crystal  symmetry  system  functional  result
SnMgAsP  I2_12_12_1  -  r2SCAN+rVV10 with HSE06 band edges  p-type doping limit above the VBM 0.54 eV; n-type doping limit (E_CBM − EF) 0.04 eV
LaSi2P6(010) surface  Cmc2_1  terminated by 3 P over LaP3, from the bulk band edges  HSE06  ionization energy 5.3 eV